Calculated properties

CaLiS₃Sc (C2/m) was studied in DFT-PBEsol, where its bulk elastic modulus equals 67 GPa.
Within r²SCAN+rVV10, CoPtNi2 (F222) is found to have a density of states N(E) averaged over approximately E_F ± 0.4 eV of 0.949 states/eV per atom, a spin polarization near the Fermi level of -69.64 % and a largest local spin magnetic moment μ_spin of 2.059 μB.
ordered Y₃HgAl₀.₅In₁.₅ (I4mm) was studied in DFT-PBEsol (remark: without LO-TO splitting), where its ω_max(Γ) equals 229 1/cm.
Sr4CdS5 (I4/mmm) was studied in r²SCAN+D4, where its hole effective mass (harmonic mean over directions) equals 0.703 mₑ.